Calculated properties

- Mg2HgMnTe4 in P3m1, #156: DFT-HSE06 (remark: not the ground state) mean atomic volume 33.9 Å^3/atom
- MoSi in P213: MACE-MPA-0 (machine-learned potential) bulk modulus B0 211 GPa
- Pd9InSn2 in P4/mmm, #123: SevenNet-0 (machine-learned potential) (remark: without LO-TO splitting) highest phonon wavenumber at q = 0 (without LO–TO splitting) 166 cm^-1
- Y2Ga4ScAlN8 in Amm2, #38, -3% uniaxial deformation along [001], cell otherwise fixed: DFT-HSE06 average nearest-neighbor distance 1.967 Å, minimum first-shell distance around Sc 2.015 Å, longest Sc–X distance (X = first-shell neighbor) 2.081 Å
- WTi5ZrN7 in R3m, #160: DFT-PBEsol calculated density 7.471 g/cc, average nearest-neighbor distance 2.119 Å, a-axis length 3.009 Å, unit-cell parameter c 52.10 Å, mean distance between the tungsten site and the 6 closest atoms 2.150 Å
- MgFe2Pd9 in P4/mmm, #123: PBEsol+DMFT largest local d moment surviving at long times in the paramagnet 2.976 μB, largest equal-time local magnetic moment of any d shell 3.084 μB
- AgAu4PdSn2 in Pm, #6: DFT-PBEsol D(E) averaged from about 0.4 eV below to about 0.4 eV above EF 0.353 states/eV per atom
- MgLa2SiO6 in R-3: SevenNet-0 (machine-learned potential) arithmetic mean of the Voigt and Reuss shear moduli 55.10 GPa, Young's modulus (Voigt–Reuss–Hill average) 149.3 GPa, elastic tensor component C11 253.7 GPa, elastic tensor component C12 152.8 GPa, elastic tensor component C13 106.0 GPa, elastic tensor component C33 312.5 GPa
- SrCu in I4/mmm, #139: DFT-r2SCAN D(E) averaged from about 0.2 eV below to about 0.2 eV above EF 0.453 states/eV per atom, energy relative to the P63/mmc phase 99.13 meV/atom
- strontium tungsten oxide in I41/amd, #141: SevenNet-0 (machine-learned potential) arithmetic mean of the Voigt and Reuss shear moduli 20.05 GPa, Young's modulus (Voigt–Reuss–Hill average) 54.02 GPa, elastic tensor component C11 109.9 GPa, elastic tensor component C12 25.67 GPa, elastic tensor component C13 37.10 GPa, elastic tensor component C33 111.9 GPa
- Rh8Cu in I4/mmm: PET-OMat-S (machine-learned potential) bulk modulus B0 226 GPa
- Ir3Pt4Cu in P4/mmm, #123: LDA+SOC D(E) averaged from about 0.2 eV below to about 0.2 eV above EF 1.280 states/eV per atom